wurtzite AlN, Ca–Mg defect pair (Ca_Al–Mg_Al), defect charge 0, total spin 1, approximate point group Cs | r2SCAN on HSE06 geometries (remark: the ground state is unsure) | integrated spin density summed over all Al sites: -0.01 electrons | integrated spin density summed over all Ca sites: 0.09 electrons | integrated spin density summed over all Mg sites: 0.00 electrons | integrated spin density summed over all N sites: 1.92 electrons